DFT results

* claudetite (arsenic trioxide) (P21/c): r²SCAN+D4 net magnetic moment 0.00 μB per atom
* Ca2SiO3(CN2) (P-62m): PBE0 net magnetic moment 0.00 μB per atom
* NaCaTi2W2FeCo3As6 (Pm): r²SCAN net magnetic moment 0.00 μB per atom
* rhodium ditelluride (Pnnm): vdW-DF-cx net magnetic moment 0.00 μB per atom
* Mo2S (P4/nmm): r²SCAN net magnetic moment 0.00 μB per atom
* Ni2Co3O9 (P-1): r²SCAN net magnetic moment 0.07 μB per atom
* ditantalum boride (Fddd): r²SCAN net magnetic moment 0.00 μB per atom
* RaHg (Cmcm): r²SCAN net magnetic moment 0.00 μB per atom